Computed values

Si(110)/SiO2 system, Si dangling bond (backed by three Si, a centre of the Pb family) with added F near the interface, 0.8 angstroms inside the silicon from interface 2
functional: HISS
remark: one site in one model; shallow levels aren't counted; a lower structure may be missing
stable defect charge state q from VBM to CBM of Si: 0.00 e

a Si dangling bond (backed by three Si) with N in place of the Si near the interface of HfO2 on Si(001), 0.6 Å into the Si from interface 1, the upper (001) face of Si against HfO2
functional: r2SCAN
remark: one site in one model; shallow levels aren't counted
stable defect charge state q from VBM to CBM of Si: 0.00 e

Si4O5N2 on Si(001), Si dangling bond (backed by three Si, a model of the Pb1 centre) with added OH near the interface, 1.1 Å into the Si from interface 2
functional: HISS
remark: one site in one model; shallow levels aren't counted; a lower structure may be missing
stable defect charge state q from VBM to CBM of Si: 0.00 e

Si dangling bond (backed by two Si and one O) with added H near the interface of HfO2/nitrided SiO2 on Si(001), 0.4 Å deep in Si, interface 1, top SiO2/Si(001) interface
functional: HISS
remark: one site in one model; shallow levels aren't counted; a lower structure may be missing
stable defect charge state q from VBM to CBM of Si: 0.00 e